DFT results

Crystal & Symmetry & Case & Theory & Result \\
\hline
intermetallic Pt$_6$InAl & P4/mmm & at 1.5 GPa & r2SCAN & mean density of states in a window of roughly ±0.2 eV centred on E$_F$ 0.681 states/eV per atom \\
VMoN$_2$ (vanadium molybdenum nitride) & P3m1 & -1% biaxial strain in the (0001) plane & PBEsol & a-axis length 2.754 Å; c-axis length 10.96 Å; crystallographic density D$_x$ 8.067 g cm⁻³; ⟨d$_{NN}$⟩ 2.080 Å; minimum first-shell distance around V 2.046 Å; longest V–neighbour distance in the first coordination sphere 2.074 Å \\